DFT results

Mo$_{2}$W$_{2}$ZrC$_{5}$ [P3m1] by r²SCAN -> theoretical band gap 0.00 eV